With r²SCAN+rVV10, we obtain for monoclinic Sn2PtSe6 [C2/m, No. 12] (under biaxial strain of +1% in the (001) plane) a largest Sn–ligand distance in the first coordination shell of 2.734 Å and a strain perpendicular to the (001) plane of -1.008 %.

Calculations on monoclinic As6S2Te7 [C2/m, No. 12] (using the Sb6S2Te7 cell parameters) with HSE06+D3(BJ) yield a calculated E_gap of 0.44 eV.